First-principles data

monoclinic HfO2, Sc_{Hf}-Ta_{Hf} pair, charge +1, spin 1/2, about C1 symmetry, nucleus: O with 2 Hf at 2.14 to 2.24 Å and 1 Sc at 2.19 Å, with the most spin by r²SCAN on HSE06 geometries (remark: in a test radical the isotropic part was over 25% off the all-electron value) => isotropic ¹⁷O hyperfine constant A_iso -80.0 MHz, anisotropic ¹⁷O hyperfine coupling constant b (A∥ = a + 2b) -102 MHz